First-principles data

## simple cubic selenium, at 4 GPa
CHGNet 0.3.0 (machine-learned potential) results
ΔH relative to P3221: 136.8 meV per atom